LAK on r²SCAN geometries predicts that an O atom (bonded to 2 In and 1 Zn; 3.70 Å from the defect) at an O vacancy (charge 0; the missing O was bonded to 2 In and 1 Ga; nearest metals Ga at 1.6 Å, In at 1.8 Å, In at 2.4 Å, Ga at 3.3 Å and Zn at 3.4 Å) in a-InGaZnO4 (cooling rate 3 K/ps) (remark: such values missed their lab check; a learned potential made the glass) has a quadrupole coupling C_Q of ¹⁷O of 4.34 MHz.